First-principles data

Within r²SCAN, SrLaCuS$_{3}$ (Pnma) is found to have a G-modulus of 37 GPa and a Young's modulus of 94 GPa.